Calculations on a Cr interstitial defect in cubic O3SrTi (Pm-3m) with DFT-r2SCAN (remark: a lower state may be missing) yield a local moment on the Cr atom (charge +4, in its PAW sphere) of 1.71 μB, a local moment on the Cr atom (charge +3, in its PAW sphere) of 2.48 μB and a local moment on the Cr atom (charge +2, in its PAW sphere) of 3.12 μB. Calculations on Cr replacing Al in AlSb with r²SCAN+rVV10 yield a local moment on the Cr atom (charge -1, in its PAW sphere) of 3.40 μB and a local moment on the Cr atom (charge -2, in its PAW sphere) of 3.58 μB.